Simulation summary

## Mg$_2$GeSeBrCl$_3$ (P$\bar{3}$m1)
HSE06 results
computed minimum direct energy gap: 3.17 eV
computed electronic band gap E$_g$ with SOC included: 2.83 eV